Crystal  Case  Theory  Remark  Arrhenius activation energy E_a with the adsorbed state as initial state, T = 250 °C [eV]  Base-10 logarithm of the Arrhenius A factor for reaction from the adsorbed precursor state in s⁻¹ at 250 °C  lg(k/s⁻¹) for the reaction starting from the adsorbed state, 250 °C  lg(k_rev/s⁻¹), T = 250 °C  E_a,des of the gaseous product at 250 °C (Arrhenius) [eV]  log10 of the frequency factor for desorption of the gaseous product in s⁻¹ at 250 °C
methylated amorphous SiO2 with 2.8 Si-CH3/nm² and 1.4 OH/nm² (model of SiOCH)  reaction O-H* + Ru(EtCp)2 → O-Ru(EtCp)* + EtCpH (Ru(EtCp)2 = bis(ethylcyclopentadienyl)ruthenium) at a full inhibitor layer of pivalic acid (bound by tBuCOOH + OH* → C5H9O2* + H2O; 0.7 per nm²), in-plane cell area 1.45 nm², pressure of the gas 10 Pa  transition-state theory on r2SCAN+rVV10  not checked against measurements; one patch of a glass that a learned potential made; the slab may have a lower form; with estimated vibrations  2.40  13.2  -10.0  7.3  1.30  19.2